{"compound": "monoclinic AlCs23Se36Th12", "space_group": "Cm, no. 8", "method": "HSE06", "magnetic moment [μB per atom]": 0.00}
{"compound": "K3Ba70(BO3)24P23", "space_group": "C2/m", "method": "r²SCAN", "magnetic moment [μB per atom]": 0.00}
{"compound": "KCuSc2S4", "space_group": "R3m", "method": "HSE06", "magnetic moment [μB per atom]": 0.00}
{"compound": "Ba2BS6", "space_group": "P21/c", "method": "r2SCAN+rVV10", "magnetic moment [μB per atom]": 0.00}
{"compound": "orthorhombic NbO6RbTe", "space_group": "Imma, no. 74", "method": "r²SCAN", "magnetic moment [μB per atom]": 0.00}
{"compound": "monoclinic BiIn3Se", "space_group": "P21/m, no. 11", "method": "r2SCAN+rVV10", "magnetic moment [μB per atom]": 0.00}
{"compound": "rhombohedral Mg2Mo2N10Si2Ta3", "space_group": "R3m, no. 160", "method": "r²SCAN", "remark": "the magnetic order is undecided", "magnetic moment [μB per atom]": 0.03}
{"compound": "MgZnS2", "space_group": "I-42d", "method": "r²SCAN", "magnetic moment [μB per atom]": 0.00}
{"compound": "orthorhombic IrSn2", "space_group": "Cmce, no. 64", "method": "r²SCAN", "magnetic moment [μB per atom]": 0.00}
{"compound": "hexagonal Ge2Hf4N3", "space_group": "P63/mmc, no. 194", "method": "r²SCAN", "magnetic moment [μB per atom]": 0.00}
{"compound": "RaIrO3", "space_group": "Pnma", "method": "r²SCAN", "remark": "the magnetic order is undecided", "magnetic moment [μB per atom]": 0.05}
{"compound": "Ta3WNi2", "space_group": "Fmm2", "method": "r²SCAN", "magnetic moment [μB per atom]": 0.00}